DFT results

BaCuScSe$_3$ (Cmcm), +1.5% uniaxial strain along [100] by DFT-PBEsol => hole effective mass m$_h$* harmonically averaged over directions 0.386 m_0, E(ε) − E(0) 1.504 meV per atom, uniaxial tensile stress (negative in compression) 1.413 GPa